otherwise H-covered Si(110), reaction Ge2H6(g) → GeH3* + GeH3* (dissociative adsorption) at two bonded surface atoms (bare Ge and bare Ge), 1.25 nm² cell / HSE06-D3(BJ)//r²SCAN+rVV10 with a CCSD(T) cluster correction (remark: r2SCAN+rVV10 missed its lab check on barriers) / activation barrier from the adsorbed state 0.86 eV / energy of the transition state above the separated reactants 0.37 eV / overall energy barrier (largest rise from any state to a later one) 0.86 eV
H-covered Si(001)-2×1, reaction Ge2H6(g) + H* → GeH3* + GeH4(g) (exchange with a surface group; the molecule's Ge atom gives one of its own H atoms to the leaving group, and takes the surface's) at a surface Si atom, 2.36 nm² cell / ωB97M-V//r²SCAN+rVV10 with a CCSD(T) cluster correction (remark: not checked against measurements; a lower path may exist) / activation barrier from the adsorbed state 1.96 eV / energy of the transition state above the separated reactants 1.49 eV / reverse barrier from the adsorbed products 1.88 eV / overall activation energy, largest rise from any state to a later one, with desorption included 1.96 eV
pristine Mo(110), reaction Zr(NMe2)4 → C8H23N4Zr* + H* (by C-H scission; Zr(NMe2)4 = tetrakis(dimethylamido)zirconium), 1.12 nm² cell / r²SCAN+rVV10 (remark: this method missed its lab check on barriers; crowded by its periodic images) / Ea from the adsorbed state 0.46 eV / saddle-point energy relative to the isolated reactants -3.41 eV
α-cristobalite SiO2(101) with 4.9 F per nm², ligand transfer F* + AlCl2(CH3) → Cl* + AlFCl(CH3), which hands Cl to a top Si atom (originally bonded to 3 O and 1 F), 1.63 nm² cell / rev-vdW-DF2//r²SCAN+rVV10 (remark: r2SCAN+rVV10 missed its lab check on barriers; a higher saddle may lie on the way) / intrinsic activation energy (relative to the adsorbed reactant) 0.82 eV / ΔETS (relative to the separated reactants) 0.30 eV / reverse barrier from the adsorbed products 0.16 eV / overall energy barrier, desorption included (largest energy rise from any state to any later state) 0.82 eV
TiN(111), with a full layer of NH in the places of the next N, reaction N-H* + RuO4 → N-RuO3(OH)*, 0.93 nm² cell / r²SCAN+rVV10 (remark: this method missed its lab check on barriers; a structure isn't fully relaxed; includes a rearrangement of the surface) / Ea from the adsorbed state 0.67 eV
amorphous Si₂N₂O slab bearing NH₂ (1.7 nm⁻²), OH (3.4 nm⁻²) and NH (3.4 nm⁻²), reaction N-H* + Hf(NEtMe)4 → N-Hf(NEtMe)3* + HNEtMe (Hf(NEtMe)4 = tetrakis(ethylmethylamido)hafnium), 1.18 nm² cell / HSE06-D3(BJ)//r²SCAN+rVV10 (remark: r2SCAN+rVV10 missed its lab check on barriers; crowded by its periodic images; its edge-sharing tetrahedra may be unusually reactive; one patch of a glass that a learned potential made; the slab has a lower form) / Ea from the adsorbed state 0.40 eV / saddle-point energy relative to the isolated reactants -1.01 eV
otherwise adsorbate-free Ge(001)-(2×1), reaction GeH2* → Ge* + H2(g) (elimination from an adsorbed fragment; the group's H leaves with one of its own H atoms) bridging the two atoms of one dimer (Ge and Ge), 2.56 nm² cell / r²SCAN+rVV10 (remark: not checked against measurements; the surface rearranged as it relaxed) / barrier height 1.10 eV / reverse barrier from the adsorbed products 0.49 eV
otherwise H-passivated GaN(0001) slab with the 2×2 N-adatom structure, reaction NH2* + H* → NH3(g) (recombinative desorption) at an adatom and the nearest rest atom (N-H and Ga-NH2), 1.05 nm² cell / r²SCAN+rVV10 (remark: this method missed its lab check on barriers) / barrier height 1.86 eV / reverse barrier from the adsorbed products 0.23 eV / overall activation energy, largest rise from any state to a later one, with desorption included 3.22 eV